Calculated properties

V2CAsP [P2/m] was studied in DFT (LDA), where its density of electronic states g(E) within roughly 0.4 eV on either side of the Fermi level equals 0.460 states/eV per atom.

Within DFT (LDA), K2ZrF6 [P-31m] is found to have an effective mass of electrons of 0.78 m_e.

MgRhZn [Amm2] was studied in r2SCAN+rVV10 (remark: doubtful: it includes the strain energy of another functional's geometry), where its heat of formation equals -0.4 eV atom⁻¹.

In3PSb2 [I-4m2] was studied in DFT-HSE06 (remark: without LO-TO splitting), where its maximum zone-center phonon frequency (no LO-TO splitting) equals 282 cm⁻¹.